First-principles data

When Cr_Al in indium aluminum phosphide (InAl3P4) (P-43m) (chemically ordered alloy) is calculated with r²SCAN, the unpaired electrons (charge +1) is 2, the unpaired electrons (charge 0) is 3, the unpaired electrons (charge -1) is 4, the unpaired electrons (charge -2) is 5, the local moment on the Cr atom (charge +1, in its PAW sphere) is 2.30 μB and the local moment on the Cr atom (charge 0, in its PAW sphere) is 2.82 μB. We ran r²SCAN on K on In's site in wurtzite InN (P63mc) (remark: the spin is unsure; a lower state may be missing) and found that its unpaired electrons (charge +3) is 1. When Sn_Sb in Al8SbAs7 (F-43m) (chemically ordered alloy) is calculated with r²SCAN, the unpaired electrons (charge 0) is 1 and the unpaired electrons (charge -1) is 0.0. We ran r²SCAN on Ag_Zr in hafnium zirconium oxide (HfZrO4) (Cmmm) (remark: the spin is unsure) and found that its unpaired electrons (charge +1) is 0.0, its unpaired electrons (charge 0) is 1, its unpaired electrons (charge -1) is 2, its unpaired electrons (charge -2) is 1, its unpaired electrons (charge -3) is 0.0 and its local moment on the Ag atom (charge 0, in its PAW sphere) is 0.36 μB.